compound  symmetry  system  functional  remark  ΔE_f [eV]
SrTe₂  I4/mcm  neutral missing strontium atom (v_Sr), Te-rich case, periodic cell with 48 atoms  r2SCAN  -  0.75
AuSn₃Sb  P1  neutral oxygen interstitial (Oᵢ), vs. pure elements, 30 atoms/cell  HSE06  doubtful: it includes the strain energy of another functional's geometry  -1.35
WMoSeTe₃  Pmm2  neutral antisite tellurium on the tungsten sublattice (Te_W) (next to 6 Te), vs. pure elements, 24 atoms/cell  rVV10  doubtful  2.38
Cu₂GeSeTe₂  Cmc2₁  neutral missing tellurium atom (v_Te), vs. pure elements, 36 atoms/cell  HSE06  doubtful: it includes the strain energy of another functional's geometry  1.09
TlCoCl₃  P6₃/mmc  neutral missing cobalt atom (v_Co), vs. pure elements, 30 atoms/cell  PBEsol  doubtful  -0.13
TiVGe  I4/mmm  neutral missing germanium atom (Va_Ge), vs. pure elements, 30 atoms/cell  SevenNet-l3i5 (machine-learned potential)  -  3.24
Sr₃Mg₃Ga₈  C2/m  neutral missing strontium atom (v_Sr) (site 1 of 2), vs. pure elements, 28 atoms/cell  r2SCAN  -  2.85
Pt₂AgTe₃  P3̄m1  neutral antisite tellurium on the platinum sublattice (Te_Pt) (next to 2 Ag and 4 Te), vs. pure elements, 36 atoms/cell  r2SCAN  -  1.42
La₄AgAl  P4/mmm  neutral antisite silver on the lanthanum sublattice (Ag_La) (next to 4 Ag, 1 Al and 9 La), vs. pure elements, 24 atoms/cell  BEEF-vdW  doubtful: it includes the strain energy of another functional's geometry  -0.07
Ga5AlAs3Sb3  P3m1  neutral Al-on-Sb antisite (next to 1 Al and 3 Ga), 48-atom cell, from the pure elements  HSE06  doubtful: it includes the strain energy of another functional's geometry  1.79
Mg₅LaY₂  I4/mmm  neutral antisite lanthanum on the yttrium sublattice (La_Y), vs. pure elements, 40 atoms/cell  optB88-vdW  doubtful: it includes the strain energy of another functional's geometry  0.03
TaMo4Si3  C2/c  neutral Si vacancy (next to 8 Mo and 2 Si), 32-atom cell, from the pure elements  r2SCAN  -  2.47